Simulation summary

We ran r2SCAN on the TmNiB4(211) surface in Pbam (remark: on (211), next to B and Tm) and found that its r2SCAN dissociative adsorption energy of H2S (adjacent fragments) is -2.63 eV. We ran r2SCAN on the SmPd2Si(101) surface in Pnma (remark: on (101), next to Pd and Sm) and found that its r2SCAN dissociative adsorption energy of H2S (adjacent fragments) is -1.87 eV.